Calculated properties

MoO3 in No. 173 (-1.2% (10-10) biaxial strain) was studied in r2SCAN, where its lowest ω_opt(Γ) (< 0 if imaginary) equals 158.6 cm^-1, its average high-frequency dielectric constant equals 5.784 and its directionally averaged long-wavelength refractive index equals 2.405. When unstrained MoO3 (Pnma) is measured, the electronic permittivity is 5.31 and the refractive index is 2.3.

Within LDA+SOC, YInSc2Te2 in No. 99 ((001)-plane biaxial strain: +1.6%, cell clamped out of plane) is found to have a mean density of states in a window of roughly ±0.2 eV centred on EF of 1.006 states/eV per atom.